- SbI3Cl3F5 in P1: PBE+D3(BJ) average F nearest-neighbor distance 1.974 Å
- SbI3Cl2F6 in P-1: PBE+D3(BJ) average F nearest-neighbor distance 1.960 Å